## Hg4ZnS5 in I-4m2, #119
Stillinger-Weber (force field) results
atomic volume: 24 Å3/atom

## RbNa2AgS2 in Pnnm, #58
HSE06 results
atomic volume: 29 Å3/atom

## YRuAl in P-6m2, #187
PET-OMAD-S (machine-learned potential) results
atomic volume: 19 Å3/atom

## Sc2AlN3 in Immm, #71, at 2.5 GPa
PBEsol results
atomic volume: 10 Å3/atom